First-principles data

formula & case & theory & remark & outward kinetic energy left to the N once it has escaped (estimated after a recoil of 11.89 eV) [eV] & outward kinetic energy left to the N once it has escaped (estimated after a recoil of 13.26 eV) [eV] \\
\hline
bare TiN(100) slab & recoil ejection of N from the surface, kick 25° from the outward normal at a random open azimuth to the N atom, which has 5 N-Ti bonds to the surface and is outermost, 0.71 nm² cell at 0 K & r2SCAN molecular dynamics & not checked against measurements & 0.53 & 1.88 \\